Calculated properties

HSE06 on r2SCAN geometries gives a Zn atom (bonded to 4 O and 1 H; to 4 O without the defect; 2.02 Å from the defect) at interstitial H (charge -1; as H on metal; nearest metals Zn at 1.6 Å, Zn at 2.0 Å, In at 2.7 Å, Ga at 2.8 Å and Zn at 3.1 Å) in amorphous phase of InGaZnO<sub>4</sub> (270 K/ps quench) (remark: such values missed their lab check; a learned potential made the glass; usually not the lowest form at this charge; includes a lasting rearrangement of the glass) a C_Q (e²qQ/h) of ⁶⁷Zn of -33.0 MHz.